Calculated properties

With HSE06 on r²SCAN+rVV10 geometries, we obtain for an unsupported 3-cation-layer (111) slab cleaved from ferroelectric o-ZrO<sub>2</sub> (Pca21) (polar axis ∥ c, H<sub>2</sub>O adsorbed on both sides (4 per side per 46 Å² cell), the positive side losing 1 H⁺ per cell to the negative side) (remark: not checked against measurements; some molecules are loosely bound and turn easily; sensitive to the arrangement of H) an electron potential energy in vacuum outside the positive polar surface minus that outside the negative one of 0.73 eV.